{"compound": "SnV2O6", "space_group": "P42/mnm", "method": "r²SCAN", "G [GPa]": 119, "E [GPa]": 308}
{"compound": "Nb9O21(AsO4)", "space_group": "I-4", "method": "r²SCAN", "mass density [g/cm3]": 4.59, "energy relative to competing phases [meV atom⁻¹]": -12, "energy of cohesion [eV per atom]": 6.51}
{"compound": "NbNi4Au", "space_group": "F-43m", "method": "the Boltzmann equation for a metal (r²SCAN, scaled by Ziman's formula, with PBEsol's spin-orbit correction)", "Ziman resistivity ρ_e-ph at T = 77 K [μΩ cm]": 5.42}
{"compound": "stannite CuZn2GaS4", "method": "Boltzmann equation in r²SCAN", "ratio of coherence conductivity κ_c to total lattice thermal conductivity κ_L at 300 K (BTE with the r2SCAN functional) [%]": 1.34, "κ_ph anisotropy ratio (max/min, 300 K, r2SCAN-BTE)": 1.06, "lowest directional κ_L at 300 K (r2SCAN, phonon BTE) [W/(m·K)]": 15.87, "average phonon linewidth-to-frequency ratio at 300 K from the Boltzmann transport equation with r2SCAN [%]": 2.29, "κ_l,avg (300 K, phonon BTE, r2SCAN) [W/(m·K)]": 16.18}
{"compound": "NbNi3", "space_group": "Pmmn", "system": "(021) surface, no spin", "method": "r²SCAN", "E_vac − E_F [eV]": 4.65}
{"compound": "Li2Pd3Au7", "space_group": "Fmmm", "method": "r²SCAN", "mean atomic volume [A^3/atom]": 16.1}
{"compound": "MgV2O5", "space_group": "Cmcm", "method": "r²SCAN+U", "maximum atomic magnetic moment μ_max [μ_B]": 0.70, "saturation magnetization [T]": 0.00, "lowest energy among non-FM spin configurations, referenced to FM [meV per magnetic atom]": -3}
{"compound": "TlFeF3", "space_group": "Cmmm", "method": "r²SCAN+U", "ΔH_f [eV per atom]": -2.31}
{"compound": "barium digermanate", "space_group": "Cmce", "method": "Boltzmann equation in r²SCAN", "ratio of coherence conductivity κ_c to total lattice thermal conductivity κ_L at 300 K (BTE with the r2SCAN functional) [%]": 6.80, "mean fractional phonon linewidth ⟨Γ/ω⟩ at T = 300 K from r²SCAN [%]": 1.7}
{"compound": "Sr3GeO5", "space_group": "I4cm", "method": "r²SCAN, of the electrons alone, at long wavelengths", "optical birefringence": 0.017, "real part of the refractive index": 1.848}
{"compound": "orthorhombic bismuth metasilicate", "space_group": "Cmc21", "method": "r²SCAN", "calculated E_gap [eV]": 3.31}
{"compound": "CuTaO3", "space_group": "C2/m", "method": "r²SCANh", "mean atomic volume [A^3/atom]": 13.7}
{"compound": "Ag2CrO2", "space_group": "P-3m1", "method": "r²SCAN", "mass density [g/cm3]": 7.64, "energy relative to competing phases [meV atom⁻¹]": 8, "energy of cohesion [eV per atom]": 4.31, "DOS(E_F) [per eV per atom]": 0.34}
{"compound": "FeRh6B3 (001) surface", "space_group": "Cm", "method": "r²SCAN", "surface formation energy [J m-2]": 2.18}
{"compound": "Th2N2Se", "space_group": "P-3m1", "method": "HSE", "calculated E_gap [eV]": 2.34}
{"compound": "FeSn4", "space_group": "P4/mmm", "method": "r²SCAN", "maximum atomic magnetic moment μ_max [μ_B]": 2.73, "saturation magnetization [T]": 0.00, "absolute value of the spin polarization at E_F [%]": 0.00, "lowest energy among non-FM spin configurations, referenced to FM [meV per magnetic atom]": -121}
{"compound": "Ni2AgSi4", "space_group": "R-3m", "method": "r²SCAN", "product λ⟨ω²⟩ of EPC constant and mean square phonon frequency in r2SCAN, with any SOC correction [meV²]": 214, "r2SCAN logarithmically averaged phonon energy ħω_log, with the spin-orbit coupling correction if any [meV]": 18.1}
{"compound": "rock-salt thorium monosulfide", "measured": "density 9.57 g/cm³ (NaCl type), cohesive energy 6.55 eV per atom (heat of atomization)", "method": "r²SCAN", "mass density [g/cm3]": 9.36, "energy relative to competing phases [meV atom⁻¹]": -126, "energy of cohesion [eV per atom]": 6.49, "DOS(E_F) [per eV per atom]": 0.63}
{"compound": "Cu2CdSiTe2Se2", "space_group": "Fmm2", "method": "r²SCAN's bands fitted to HSE06's (with spin-orbit coupling)", "band gap used in the calculation (HSE06 with spin-orbit coupling) [eV]": 1.05}
{"compound": "gadolinium niobate", "space_group": "I41/a", "system": "temperature: 300, grain: 20", "method": "Boltzmann equation in PET-OMat, on a structure that the potential relaxed and DFT didn't", "coherence fraction κ_C/κ_L at 300 K (MLIP, BTE) [%]": 12.65, "Γ_4ph/Γ_total of heat-carrying modes (300 K, BTE, ML potential) [%]": 6.0, "MLIP-BTE mean free path Λ_50 at 50% thermal conductivity accumulation at 300 K [nm]": 10.3, "phonon thermal conductivity along a at 300 K from the BTE with MLIP force constants [W/(m·K)]": 4.06, "lattice thermal conductivity along the b axis at 300 K from the Boltzmann transport equation with a machine-learning potential [W/(m·K)]": 4.06, "lattice thermal conductivity κ_L in the c direction at 300 K from the phonon BTE with a machine learning interatomic potential [W/(m·K)]": 2.40}
{"compound": "ThCo3B2", "space_group": "P6/mmm", "system": "treated as non-magnetic", "method": "r²SCAN", "mean atomic volume [A^3/atom]": 11.3}
{"compound": "AlGeTe3", "space_group": "R-3", "system": "temperature: 300", "method": "Boltzmann equation in r²SCAN+D4", "κ_l,avg (300 K, phonon BTE, r2SCAN) [W/(m·K)]": 3.85, "lowest directional κ_L at 300 K (r2SCAN+vdW) [W/(m·K)]": 1.05, "κ_ph anisotropy ratio (max/min, 300 K, r2SCAN-BTE)": 4.99, "average frequency-normalised phonon broadening at 300 K from r2SCAN including dispersion interactions [%]": 2.3, "ratio of coherence conductivity κ_c to total lattice thermal conductivity κ_L at 300 K (BTE with the r2SCAN functional) [%]": 3.10}
{"compound": "Sr3Fe2O5", "space_group": "Immm", "method": "derived from displacements and Berry phases for the dielectric response (r²SCAN+U)", "mean polar phonon frequency [cm^-1]": 216}
{"compound": "MnCo3Ge2", "space_group": "P-3m1", "method": "r²SCAN", "magnetic moment [μ_B/atom]": 1.01}